Calculated properties

N vacancy plus H close to the interface between Al$_2$O$_3$ and the (0001) face of GaN, depth 0.9 Å in the GaN, N-polar (000$\bar{1}$) face against Al$_2$O$_3$, interface 2 | TASK (remark: one site in one model; shallow levels aren't counted; the passivant doesn't stay bonded at the defect) | stable defect charge at E$_F$ − E$_V$ = 0, with E$_V$ that of GaN 4 e | stable charge state for the Fermi level at the GaN conduction band minimum 0.00 e
H interstitial near the SiO$_2$/GaN(1$\bar{1}$00) interface, 1.3 Å into GaN from interface 2, bonded to 1 N in charge state +1 and to 3 Ga in charge state -1 | HSE (remark: one site in one model; shallow levels aren't counted; its depth differs with its charge) | stable defect charge at E$_F$ − E$_V$ = 0, with E$_V$ that of GaN 1 e | stable charge state for the Fermi level at the GaN conduction band minimum -1 e
O vacancy plus H close to the interface between Al$_2$SiO$_5$ and the (0001) face of GaN, depth 1.1 Å in a-Al$_2$SiO$_5$ from interface 2 with the N face (000$\bar{1}$) of GaN | HISS (remark: one site in one model; shallow levels aren't counted; the passivant doesn't stay bonded at the defect; includes a wider rearrangement of the stack; its depth differs with its charge) | stable defect charge at E$_F$ − E$_V$ = 0, with E$_V$ that of GaN 3 e | stable charge state for the Fermi level at the GaN conduction band minimum 1 e
H interstitial near the HfO$_2$/GaN(0001) interface, 4.6 Å into amorphous HfO$_2$ from interface 2, N face (000$\bar{1}$) of GaN against HfO$_2$, bonded to 1 O at charge +1 and to 3 Hf at charge -1 | HSE (remark: one site in one model; shallow levels aren't counted) | stable defect charge at E$_F$ − E$_V$ = 0, with E$_V$ that of GaN 1 e | stable charge state for the Fermi level at the GaN conduction band minimum -1 e